DFT results

t-phase ZrO₂ (space group P42/nmc) with 6.25 cation% Ge and 6.25 cation% Ce, zero external stress, random alloy modelled by one Zr₂₈Ge₂Ce₂O₆₄ SQS / r2SCAN+rVV10 / effective coordination of O atoms 3.2 / mean bond length around O 2.119 Å
HfO₂:Si,Ti (6.25 and 6.25 cat%, respectively) in the monoclinic P21/c phase, zero external stress, random alloy modelled by one Hf₂₈Si₂Ti₂O₆₄ SQS / r2SCAN+rVV10 (remark: a more distorted form of the stress-free monoclinic phase is lower) / effective coordination of O atoms 3.1 / mean bond length around O 2.067 Å